gaseous GaI3, name: gallium triiodide / ωB97M-V without VV10//ωB97X-D3(BJ) (remark: not checked against measurements) / orientationally averaged static electronic polarizability 20.3 Å^3
gaseous SnEt2Cl2, name: dichlorodiethyltin / ωB97M-V without VV10//ωB97X-D3(BJ) (remark: not checked against measurements) / orientationally averaged static electronic polarizability 17.5 Å^3